Crystal & Space group & System & measured & Functional & Remark & Result \\
\hline
monoclinic C$_2$H$_9$N$_4$Te$_4$P & Cc & pressure: 2.5 GPa & - & r2SCAN+D3(BJ) & - & calculated E$_g$ (direct) 1.405 eV \\
CI5NS2 & P-1 & - & - & HSE06+D3 & - & calculated E$_g$ (direct) 2.483 eV \\
orthorhombic Mg1 O2 Sr1 & Cmcm & - & - & HSE06 hybrid DFT & - & calculated E$_g$ (direct) 5.186 eV; hole effective mass (harmonic mean over directions) 1.240 m_e \\
monoclinic Cl2 Hg1 O2 Pb2 & C2/m & +2.4% (010) biaxial strain, out-of-plane dimension fixed & - & HSE06 hybrid DFT & - & calculated E$_g$ (direct) 3.685 eV; 50th-percentile optical transition energy 7.377 eV \\
tetragonal Cd2 Si1 Te4 & I$\bar{4}$2m & same cell size and shape as Hg$_2$SiTe$_4$ & - & DD-r2SCANH & - & calculated E$_g$ (direct) 2.497 eV \\
rhombohedral Ca1 Cl6 Pd1 & R$\bar{3}$m & same cell size and shape as SrPdCl$_6$ & - & M05-2X & doubtful: the run may have ended in a false, metastable or unconverged electronic or spin state & calculated E$_g$ (direct) 4.226 eV \\
monoclinic S2 Sb6 Se2 Te5 & C2/m & - & - & DFT-LDA & - & calculated E$_g$ (direct) 0.312 eV \\
rhombohedral Mg4 S1 Se2 Te1 & R3m & - & - & GGA-PBEsol & - & calculated E$_g$ (direct) 1.358 eV \\
tetragonal Ba1 Cu2 S2 & I4/mmm & +0.75% strain applied along the [110] axis & unstrained Ba1 Cu2 S2 (α, Pnma): band gap 2.3 eV & GGA-PBEsol & - & calculated E$_g$ (direct) 0.326 eV \\
tetragonal Ga2 Se4 Te1 & I4/m & uniaxial strain ∥ [001]: +2%, transverse dimensions constant & - & HSE06 hybrid DFT & - & calculated E$_g$ (direct) 2.502 eV; hole effective mass (harmonic mean over directions) 1.355 m_e; strain energy per atom 2.428 meV per atom; σ (uniaxial, tension positive) 1.570 GPa \\
tetragonal Li1 Rb1 Te2 Zn1 & I$\bar{4}$m2 & same cell size and shape as KLiZnTe$_2$ & - & HSE06 hybrid DFT & - & calculated E$_g$ (direct) 2.608 eV; hole effective mass (harmonic mean over directions) 0.717 m_e \\
CdZnS2 & P3m1 & -2% biaxial strain in the (0001) plane & - & PBE0@PBE & - & calculated E$_g$ (direct) 3.050 eV \\